DFT results

With r2SCAN+rVV10, with independent particles, we obtain for Ga2BiSb in I-42d a thin-film extinction coefficient (k) at λ = 193 nm of 2.22 and an index of refraction of the film at 193 nm of 0.79.